CHOH adsorbate on PtSi(011) with Si termination, indexed with axes b < a < c; r2SCAN+rVV10//rev-vdW-DF2 (remark: the same calculation in rev-vdW-DF2 missed its lab check); formation energy referenced to gas-phase CH₄, H₂O and H₂: 1.60 eV
C substituted for Si at the (011) twin boundary in TiSi₂ (C54 structure), solute coverage 0.88 nm⁻², axes a < b < c; r2SCAN (remark: not checked against measurements); E_seg (best site, relative to the matching site in bulk TiSi₂, negative if bound): -0.54 eV
β-Si3N4 (space group P63/m), O on N's site, on the N site with 3 Si neighbours at a mean 1.73 Å, net spin 1 μB at charge 0 and 0 μB at charge -1; HSE06 (remark: one charge is never the lowest (negative U)); (0/1-) defect level above the top of the valence band: 3.74 eV; (0/1-) defect level below the bottom of the conduction band: 2.03 eV
gas-phase NbOBr₂ fragmenting into NbBr₂ and atomic oxygen; B2GP-PLYP-D3(BJ)//ωB97X-D3(BJ) (remark: not checked against measurements); bond strength (BDE, 0 K): 7.54 eV
Si nitride Si-N bond cleavage by OH⁻ (Si(OH)₃-NHSiF₃ cluster, aqueous phase), with 3 extra explicit water molecules and 1 M etchant, via an associative route; ωB97M-V/SMD//B3LYP-D4 (remark: this method missed its lab check; a lower path may exist; ωB97M-V's Si-N barriers are far below those from measured etch rates); overall free-energy barrier ΔG‡ (25 °C, largest climb from the reactants or any earlier minimum): 78.3 kJ/mol; log10 of the Eyring rate constant per bond (s⁻¹) at 25 °C and 1 M etchant: -0.9; log10 of the dilute-limit bimolecular TST rate constant per bond in M⁻¹ s⁻¹ at 25 °C: 3.0
ligand-exchange intermediate for InF₃(g) + BH₃(g) → InHF₂(g) + BH₂F(g), spin multiplicity 1, containing both the breaking and the forming bonds; ωB97X-D3(BJ); entropy change from the isolated reactants at 298 K and 1 bar: -130.7 J/(mol K); In–B distance for the extra bond between the two reactants: 2.54 Å; Mayer bond order of the extra indium–boron bond connecting the two reactant fragments: 0.21; Hirshfeld charge of the first reactant fragment: 0.07 e
layered hexagonal (held flat) Al0.75Sc0.25N with In on 8.33% of the cation sites, stress-free, one quasi-random Al32Sc12In4N48 cell; r2SCAN+rVV10 (remark: not checked against measurements); energy relative to the wurtzite phase: 148.3 meV per formula unit
silicon, substitutional Ag dopant (Ag_Si), μ_tot(q = +1) = 2 μB, μ_tot(q = 0) = 1 μB; HISS (remark: the spin is unsure; such barriers missed their lab check, and real ones can be far lower); electron capture barrier from Marcus theory (initial charge state +1): 1.95 eV; Marcus barrier height for hole trapping at the defect with charge 0: 0.17 eV
clean molybdenum (110) surface, MoCl5 adsorbed on a full inhibitor layer of 1-octanethiol (bound by OctSH → C8H17S* + ½ H2; 5.9 per nm²), less one molecule per cell,, supercell area 1.54 nm², p_gas = 10 Pa; transition-state theory on rev-vdW-DF2//r2SCAN+rVV10 (remark: not checked against measurements; each molecule is taken to wait as the bound ion; it binds more strongly between the inhibitors; the adsorbed precursor is ionized, so this holds only at about one per cell; the reference layer relaxed to a lower form; with estimated vibrations); log10 of the equilibrium fractional coverage by the intact molecule at 400 °C, ignoring reactions: -4.7
cubic yttria (space group Ia-3, cubic), Mg in an interstitial position (Mgᵢ); HSE06 (remark: a lower state may be missing; this method missed its lab check on levels); 300 K emission peak width (FWHM) for capture of a VBM hole by the +1 charge state: 0.68 eV
gas-phase reaction AsH2I → AsH2 + I; CCSD(T)//PBE0-D3(BJ); bond dissociation enthalpy (BDE) at 298 K: 196.0 kJ/mol
otherwise H-terminated Si₀.₇₅Ge₀.₂₅(001)-(2×1), coherently strained to Si (−1.0% strain), reaction Cl* + H* → HCl(g) (recombinative desorption) at the two atoms of one dimer (Si-Cl and Si-H), lateral cell area of 2.36 nm²; RPBE//r2SCAN+rVV10 (remark: not checked against measurements; one random arrangement of the alloy); E_rxn to fully separated products: 2.45 eV; energy of reaction to the adsorbed products (desorption not included): 2.50 eV; desorption energy of the volatile product: -0.05 eV